Calculated properties

We ran r²SCAN+rVV10 on Pm-3m SrTl(110) on Pm-3m SrTiO3(110) and found that its shortest interfacial contact distance is 2.49 angstrom and its interface dipole potential is -0.809 eV.
We ran HSE06 with spin–orbit coupling on the ZnCdSe (6.25% Zn)–Zn$_{0.5}$Mg$_{0.5}$Se$_{0.375}$Te$_{0.625}$ heterointerface on a (001) MgSe$_{0.6875}$Te$_{0.3125}$ substrate and found that its conduction band offset ΔE$_c$ (positive if lower in Zn$_{0.0625}$Cd$_{0.9375}$Se) is 1.11 eV, its valence band offset ΔE$_v$ (positive if lower in Zn$_{0.5}$Mg$_{0.5}$Se$_{0.375}$Te$_{0.625}$) is -0.244 eV, its calculated band gap of Zn$_{0.0625}$Cd$_{0.9375}$Se is 1.41 eV and its calculated band gap of Zn$_{0.5}$Mg$_{0.5}$Se$_{0.375}$Te$_{0.625}$ is 2.28 eV.
We ran r²SCAN+rVV10 with HSE06 band edges on cubic Ba$_2$MgWO$_6$(100) on tetragonal Ba$_3$TiS$_5$(001) and found that its valence band offset ΔE$_v$ (positive if lower in Ba$_3$TiS$_5$) is -1.67 eV and its conduction band offset ΔE$_c$ (positive if lower in Ba$_3$TiS$_5$) is 0.418 eV.
When cubic BaF$_2$(111) on cubic Xe(111), coincidence cell 3 is calculated with r²SCAN+rVV10 with HSE06 band edges, the valence band offset ΔE$_v$ (positive if lower in Xe) is -1.00 eV and the conduction band offset ΔE$_c$ (positive if lower in Xe) is 0.865 eV.